| Formula | Symmetry | System | Functional | Remark | Result |
|---|---|---|---|---|---|
| Ge in place of one N atom 2.4 Å below the N-terminated ε-TaN(10-11) surface | - | - | rev-vdW-DF2 | - | Δz of Ge from the topmost clean-surface atoms (positive outward) -2.22 Å; off-site relaxation distance of germanium 0.21 Å; Ge–Ta nearest-neighbour distance 2.33 Å; Ge–N nearest-neighbour distance 2.62 Å; net Bader charge of Ge -0.71 e; maximum host-atom displacement Δr_max 0.44 Å |
| CH3/Rh(111), clean surface | - | undissociated, 1.01 molecules/nm² | r2SCAN+rVV10 | - | E_def(surface) 0.05 eV; energy cost of distorting the adsorbate from its free geometry to its adsorbed geometry 0.51 eV; interaction energy between the distorted adsorbate and distorted surface -2.67 eV; adsorption energy contribution from nonlocal vdW correlation -0.22 eV; change in zero-point energy upon adsorption 0.08 eV; maximum adsorbate vibrational wavenumber (harmonic approximation) 2817 cm-1 |
| monoclinic HfO2 | P2_1/c | pair made of La replacing Hf and an O vacancy, O site with 3 Hf ligands, mean bond length 2.08 Å, net spin moment 1 μB when the charge is 0 and 0 μB when it is -1 | r2SCAN | the host also self-traps holes; such energies were too low in their lab check | vertical optical emission energy, defect to valence band, charge -1 before capture 2.98 eV |
| the gas-phase reaction Zr(NMe2)3(acac) → Zr(NMe2)3 + acac | - | acac: acetylacetonato | PBE0-D3(BJ) | - | shortest Zr-O distance to the leaving ligand in the reactant 2.173 Å; maximum Zr–O bond distance to the dissociating ligand in the undissociated reactant 2.186 Å; summed Wiberg-Mayer bond order to the departing ligand 0.88; sum of Bader atomic charges over the leaving ligand in the reactant -0.73 e; vertical bond dissociation energy, electronic energy only 604 kJ mol⁻¹ |